DFT results

When a Si atom (bonded to 4 C at 1.88 to 1.94 Å; 3.4 Å from the defect's centre; 3.7 Å into the 4H-SiC from the interface) at interstitial H (charge +1; 3.3 Å into the 4H-SiC from the interface) in a stack of nitrided SiO2 on 4H-SiC(11-20) is calculated with HSE06 ΔSCF (remark: atoms' shifts narrowly missed their lab check; one small model of the interface; the frozen core made Si's shifts 12% too large in test molecules), the Si 2p chemical shift relative to the same atom in the absence of the defect is 0.53 eV.
When a Si atom (bonded to 3 O at 1.64 to 1.69 Å and 1 S at 2.00 Å; bonded to the added S; 3.1 Å into the amorphous SiO2 from the interface) at a Si dangling bond (backed by three O) with added S (charge -1; 2.9 Å into the amorphous SiO2 from the interface) in a stack of SiO2-covered Si(001) is calculated with PBEsol ΔSCF on HSE06 geometries (remark: atoms' shifts narrowly missed their lab check; one small model of the interface; the frozen core made Si's shifts 12% too large in test molecules), the Si 2p chemical shift relative to the same atom in the absence of the defect is -1.46 eV, the contribution of initial-state effects to the silicon 2p XPS shift compared with the same atom without the defect is -1.07 eV and the final-state contribution to the Si 2p core-level shift relative to the same atom without the defect is -0.39 eV.
We ran r2SCAN ΔSCF on HSE06 geometries on a Si atom (bonded to 1 H at 1.47 Å, 1 N at 1.71 Å and 2 Si at 2.33 to 2.35 Å; bonded to the added H; 1.2 Å into the Si from the interface) at interstitial H (charge 0; spin moment 1 μB; at the interface) in a stack of Si4O5N2 on Si(001) (remark: atoms' shifts narrowly missed their lab check; one small model of the interface; the mean of any spin-split line; atoms move off their sites; the frozen core made Si's shifts 12% too large in test molecules) and found that its ΔBE(Si 2p) vs. the interior mean of defect-free Si is 0.50 eV.
We ran r2SCAN ΔSCF on HSE06 geometries on a Si atom (bonded to 1 F at 1.59 Å, 2 O at 1.60 to 1.62 Å and 1 Si at 2.32 Å; bonded to the added F; 1.3 Å into the amorphous SiO2 from the interface) at a Si dangling bond (backed by two O and one Si) with added F (charge 0; 1.7 Å into the amorphous SiO2 from the interface) in a stack of SiO2 on Si0.75Ge0.25(110) biaxially strained to the Si lattice constant (remark: atoms' shifts narrowly missed their lab check; one small model of the interface; the frozen core made Si's shifts 12% too large in test molecules; includes this model's interface dipole) and found that its Si 2p core-level shift (CLS) from the mean binding energy inside the Si0.75Ge0.25 in the absence of the defect is 2.81 eV.